DFT results

r²SCAN gives Rb4Au4Se2TeS (Imm2) a V/N of 33.7 Å3/atom.

r2SCAN+D4 predicts that TeSe3O8 (#40) (remark: doubtful) has a hole effective mass m_h* harmonically averaged over directions of 1.463 m_0.

RS-DDH+SOC gives RbK2TlBr4 (P2/m) a theoretical energy gap of 5.72 eV.

PBEsol predicts that Ge5SSe3Te (#160) (remark: doubtful: it relaxed to a cell whose proportions differ from the given one's by over 8%) has a V/N of 22.2 Å3/atom.

WC gives KRb2TlCl6 (R-3) (remark: without LO-TO splitting) a highest-frequency Γ mode without LO–TO splitting of 252 cm⁻¹.

HLE17 gives Al6PAs5 (C222) an electron band mass of 0.37 m_0.

PBEsol gives Rh3Cu6InSn2 (#12) a density of states within about 0.4 eV of the Fermi energy of 0.366 states/eV per atom, a G_Hill of 69.79 GPa, a Young's modulus (Voigt–Reuss–Hill average) of 184.2 GPa, a maximum phonon frequency at Γ (simulation cell) of 238.0 cm⁻¹, a ΔE_mix vs. P4/mmm RhCu2In and P4/mmm RhCu2Sn of -7.577 meV/atom and a Poisson's ratio (Voigt–Reuss–Hill average) of 0.320.

PBEsol gives Cd2Pb2SnS5 (#160) an E_form of -0.53 eV per atom.

PBEsol predicts that Sn4SiGe5 (Imm2) (-2% biaxial strain in the (010) plane) has a density of states within about 0.2 eV of the Fermi energy of 0.097 states/eV per atom, an elastic strain energy of 6.830 meV/atom and an average in-plane stress (tensile positive) of -2.041 GPa.

SevenNet-0 (machine-learned potential) gives Zn5Pb (#155) (using the Ni5Pb cell parameters) a frequency of the lowest Γ-point optical mode (negative values denote imaginary frequencies) of -65.16 cm⁻¹.

MACE-MPA-0+D3(BJ) (machine-learned potential) predicts that K4AuI2Cl (#10) has a frequency of the lowest Γ-point optical mode (negative values denote imaginary frequencies) of 25.47 cm⁻¹.

r²SCAN gives Ga4Se3S5 (#1) ((001) in-plane biaxial strain of +2.4%, no out-of-plane cell relaxation) a frequency of the lowest Γ-point optical mode (negative values denote imaginary frequencies) of 51.84 cm⁻¹, a direction-averaged optical dielectric constant of 5.961 and a long-wavelength index of refraction (isotropic average) of 2.442.

HISS predicts that Mo3N (R-3c) (on the lattice of Ti3N) has a theoretical energy gap of 0.00 eV.

GFN1-xTB (tight binding) predicts that B3N2P (#21) has an electron band mass of 0.58 m_0.

PBEsol gives Ca3MgPSbI2 (#6) a theoretical energy gap of 0.61 eV.

LDA (VWN) predicts that Sr2AuAs (#166) (remark: doubtful: the gap is so narrow that the bands may be inverted) has a hole effective mass m_h* harmonically averaged over directions of 0.509 m_0.

MS-PBEl predicts that BaTaBiO6 (#149) has an electron band mass of 0.50 m_0.

r²SCAN predicts that BAl3N2As2 (#8) (remark: without LO-TO splitting) has a highest-frequency Γ mode without LO–TO splitting of 773 cm⁻¹.

PBEsol predicts that Ba2CdWO6 (#87) has a theoretical E_g (direct) of 3.352 eV.

PBEsol gives CsPbCl3 (#167) a theoretical energy gap of 2.11 eV.

HSE06 gives CrB-type YSi a theoretical energy gap of 0.00 eV. As measured, it has a band gap of 0 eV (metallic, no gap).

HSE06 gives SrAuBi (#216) a density of states within about 0.4 eV of the Fermi energy of 0.077 states/eV per atom.

DD-RSH-CAM predicts that LaLuY2O6 (#6) (uniaxial strain ε = +0.5% along [100]) has a theoretical E_g (direct) of 6.742 eV.

HSE06 predicts that In2Ga2AlAs5 (#119) (-0.8% (001) biaxial strain) has a frequency of the lowest Γ-point optical mode (negative values denote imaginary frequencies) of 50.02 cm⁻¹.

vdW-DF-cx predicts that Ru3NbN4 (#221) has a density of states within about 0.2 eV of the Fermi energy of 1.094 states/eV per atom.

PBEsol gives CaMg2Sb2 (#164) (at 2 gigapascals) a G_Hill of 29.97 GPa, a Young's modulus (Voigt–Reuss–Hill average) of 75.12 GPa, an elastic stiffness c11 of 93.81 GPa, an elastic stiffness c12 of 36.56 GPa and an elastic stiffness c13 of 30.25 GPa.

vdW-DF3-opt1 gives BaRu2GeAs (#107) a density of states within about 0.2 eV of the Fermi energy of 0.458 states/eV per atom.

HISS predicts that AuCuF6 (#148) has a theoretical energy gap of 1.08 eV.

HSE06 gives Zr4NiSn (#97) (using the Zr4NiGe cell parameters) a density of states within about 0.2 eV of the Fermi energy of 0.834 states/eV per atom.

HSE06 gives NbRh (P4/mmm) (+1.2% shear strain between [100] and [001]) a frequency of the lowest Γ-point optical mode (negative values denote imaginary frequencies) of 157.0 cm⁻¹.

r²SCAN gives SrAg4Hg (#187) a lattice parameter a of 5.792 Å, a c of 4.615 Å, a calculated density of 8.912 g/cm^3, an average nearest-neighbour interatomic distance of 2.925 Å and an average bond length from Hg to its 6 closest atoms of 2.864 Å.

HSE06+BSE predicts that PbZrP2O8 (#164) (using the BaZrP2O8 cell parameters) has an E_b (lowest direct exciton) of 0.987 eV, a lowest bright exciton energy of 4.541 eV and a refractive index n at 589 nm with electron-hole interaction of 1.957.